First-principles data

When an ultrathin sheet of Al2B4N5P (R3) (1-layer-thick film) is calculated with HSE06+D3, the computed bandgap is 2.90 eV.

When Br substituting for Se (site 1 of 4) in TaSe2 (P-6m2) (1 in 24) is calculated with HSE06+D3(BJ), the substitutional energy is -0.41 eV.

When Sn substituting for Ge in GeSi5 (Amm2) (1 in 12) is calculated with M06-SX, the computed largest energy gap near the Fermi level is 0.801 eV and the computed energy of the lowest unoccupied state relative to the highest occupied state is 0.801 eV.

When Sb substituting for Si (site 1 of 4) in Sn4Si4C3Ge5 (P1) (1 in 8) is calculated with optPBE-vdW, the N(E) within ~0.4 eV of E_F is 0.113 states/eV per atom.